alpha-VIr in Cmmm, -1.5% uniaxial strain along [100]
functional: SevenNet-l3i5 (machine-learned potential)
remark: doubtful: it relaxed to a cell whose proportions differ from the given one's by over 8%
strain energy: 0.382 meV per atom
uniaxial tensile stress (negative in compression): -0.564 GPa

Sc2SiGeO7 in Cm, -2.25% biaxial strain in the (001) plane
functional: PET-OMat-S (machine-learned potential)
strain energy: 7.153 meV per atom
half-trace of the in-plane stress tensor (compression negative): -4.153 GPa

Pb5CdS5Se in P3m1, +1% uniaxial strain along [0001]
functional: PBEsol
strain energy: 0.427 meV per atom
uniaxial tensile stress (negative in compression): 0.549 GPa

rhombohedral BaTiO₃, +0.8% biaxial strain in the (0001) plane
functional: PBEsol
strain energy: 1.638 meV per atom
half-trace of the in-plane stress tensor (compression negative): 2.524 GPa

1T-SnS₂, +0.75% shear strain between [0001] and [11-20]
functional: LDA
remark: doubtful: it relaxed to a cell whose proportions differ from the given one's by over 8%
strain energy: 0.066 meV per atom
stress in shear: 0.126 GPa

brookite (TiO₂), +2.25% shear strain between [100] and [001]
functional: PBEsol
strain energy: 1.750 meV per atom
stress in shear: 2.345 GPa

orthorhombic calcium magnesium cadmium oxide CaMg₂CdO₄ in Cmmm, orthorhombic, -1.5% biaxial strain in the (001) plane
functional: r²SCAN+D3(BJ)-ATM
strain energy: 4.880 meV per atom
half-trace of the in-plane stress tensor (compression negative): -4.588 GPa

trigonal hafnium tin oxide HfSn₂O₆ in P3̄1m, trigonal, +2.4% uniaxial strain along [0001], other dimensions held
functional: N12
strain energy: 4.671 meV per atom
uniaxial tensile stress (negative in compression): 5.696 GPa

tetragonal GeSi₅ in I4̄m2, tetragonal, -1% uniaxial strain along [110]
functional: PET-OMat-S (machine-learned potential)
strain energy: 0.708 meV per atom
uniaxial tensile stress (negative in compression): -1.094 GPa

rhombohedral Al₂B₃N₅ in R3m, rhombohedral, -0.75% biaxial strain in the (0001) plane
functional: r²SCAN+D3(BJ)
strain energy: 1.867 meV per atom
half-trace of the in-plane stress tensor (compression negative): -5.318 GPa

Ga3P2As in P3m1, -2.25% biaxial strain in the (0001) plane, other dimensions held
functional: WC
strain energy: 14.57 meV per atom
half-trace of the in-plane stress tensor (compression negative): -5.083 GPa

monoclinic ordered In₀.₇₅Ga₀.₂₅As₀.₂₅P₀.₂₅Sb₀.₅ in Cm, monoclinic, -0.5% biaxial strain in the (001) plane
functional: PBEsol
strain energy: 0.402 meV per atom
half-trace of the in-plane stress tensor (compression negative): -0.446 GPa